| compound | symmetry | theory | result |
|---|---|---|---|
| AgAuCuSbS<sub>4</sub> | P222, no. 16 | PET-MAD-S 1.6 (machine-learned potential) | lowest zone-center optical phonon frequency (negative if imaginary) -52.73 cm⁻¹ |
| GaAl3Sb3As | R3m | MACE-MPA-0 (machine-learned potential) | volume 28.1 A^3/atom |
| ZnCd3Te4 | P-43m | bond-order (force field) | volume 32.3 A^3/atom |
| scandium strontium tin oxide Sc<sub>2</sub>SrSnO<sub>6</sub> | R3, no. 146 | r²SCAN | ε(0) 15.2 |